DFT results

cassiterite (SnO2), Fe_Sn center, charge -1, spin 5/2, about D2h symmetry, nucleus: O with 2 Sn at 2.03 to 2.04 Å and 1 Fe at 2.04 Å, 2.04 Å from the atom with the most spin, mean of 4 alike by r2SCAN on HSE06 geometries → nuclear quadrupole coupling constant of ¹⁷O 5.49 MHz, Voronoi atomic spin population ρ 0.114 electrons
the reaction CH2C(O)CHC(C)O* → CHC(O)CHC(C)O* + H* on Mo(111) by harmonic transition-state theory on rev-vdW-DF2 (remark: this method missed its lab check on barriers) → log10 k_fwd (s⁻¹) at 200 °C 2.6, log10 k_fwd (s⁻¹) at 300 °C 4.5, log10 k_fwd (s⁻¹) at 400 °C 5.9, log10 of the site-normalized backward rate constant in s⁻¹ at unit coverages, 300 °C 4.2
amorphous In-Zn-O with In:Zn = 5:1, H atom (neighbours Zn at 1.82 Å (which has 4 O), In at 2.11 Å (5 O), In at 2.16 Å (5 O), In at 2.38 Å (4 O); nearest O at 2.50 and 2.54 Å) at an O vacancy holding one H (charge 0; as H on metal; the missing O was bonded to 3 In and 1 Zn; nearest metals Zn at 2.1 Å, In at 2.1 Å, In at 2.2 Å, In at 2.4 Å and In at 3.4 Å) by r2SCAN meta-GGA (remark: not checked against measurements; a learned potential made the glass; it may ionize in a larger cell; this form is never the stable one in HSE06) → isotropic ¹H HFCC 27.2 MHz, principal ¹H hyperfine coupling constant of least magnitude 25.8 MHz, A_mid(¹H) (hyperfine principal value of intermediate magnitude) 26.3 MHz, ¹H hyperfine coupling tensor principal component (largest in magnitude) 29.4 MHz
WO2Cl2···CH3OH reactant complex on the gas-phase addition pathway to WO(CH3O)(OH)Cl2, singlet state by PBE0-D3(BJ)//ωB97X-D3(BJ) (remark: not checked against measurements) → ΔH_298 with respect to the isolated reactants -47.9 kJ mol⁻¹